Simulation summary

Crystal & System & Theory & Remark & Adsorption energy (negative if bound) [eV] \\
\hline
1,2,4-triazole adsorbed on α-cristobalite SiO2(101) with 4.9 single silanols per nm² & coverage 0.61 per nm², intact & ωB97M-V//r2SCAN+rVV10 & the same calculation in r2SCAN+rVV10 missed its lab check & -1.12 \\